AuPdIn (F-43m) / PBE / N(E) within ~0.2 eV of EF: 0.433 states/eV per atom / mean Fermi velocity ⟨vF⟩: 9.680 10⁵ m/s